Q: What does PET-OMat-S (machine-learned potential) give for IrCoNbSi2 (I-4m2)?
A: The formation enthalpy is -0.5 eV/atom.

Task: estimate the SevenNet-0 (machine-learned potential) result for Zr3Mn2Pd (P4/mmm).
Answer: formation enthalpy -0.3 eV/atom

Task: estimate the HSE06 hybrid DFT result for GaAl2BP4 (Pm).
Answer: formation enthalpy -0.5 eV/atom

Task: estimate the PET-OMat-S (machine-learned potential) result for Ga5P4As (I-4).
Answer: formation enthalpy -0.4 eV/atom

Task: estimate the DFT-LDA result for Pd2YZn (P4/mmm).
Answer: formation enthalpy -0.7 eV/atom

Task: estimate the r2SCAN meta-GGA result for SnRbAs (P3m1).
Answer: formation enthalpy -0.5 eV/atom

Q: What does r2SCAN+D3(BJ)-ATM give for K2RbFrOBr2 (I4mm)?
A: The formation enthalpy is -1.7 eV/atom.

Q: What does r2SCAN meta-GGA give for Zn5Mg2S5Te2 (R3m)?
A: The formation enthalpy is -1.0 eV/atom.

Q: What does DFT (PBEsol) give for Cu2Ni3La (P6/mmm)?
A: The formation enthalpy is -0.2 eV/atom.
As measured, it has a formation enthalpy of -128.3 kJ/mol (298 K).

Q: What does DFT (PBEsol) give for Ga2Bi2SrO7 (R32)?
A: The formation enthalpy is -1.8 eV/atom.

Q: What does DFT-LDA give for Zn2YGe (Amm2) (remark: doubtful: it includes the strain energy of another functional's geometry)?
A: The formation enthalpy is -0.4 eV/atom.

Q: What does DFT-LDA give for ZnAgNiSr (R3m)?
A: The formation enthalpy is -0.2 eV/atom.

Task: estimate the DFT (PBEsol) result for AlTi2InSb4 (R3m).
Answer: formation enthalpy 0.0 eV/atom

Task: estimate the r2SCAN-L result for TiSn2Se4S2 (C2/m) (remark: doubtful: it includes the strain energy of another functional's geometry).
Answer: formation enthalpy -0.7 eV/atom

Q: What does DFT (PBEsol) give for AuScO2 (P63/mmc)?
A: The formation enthalpy is -2.3 eV/atom.

Q: What does DFT (PBEsol) give for GaInSeS (Pm)?
A: The formation enthalpy is -0.4 eV/atom.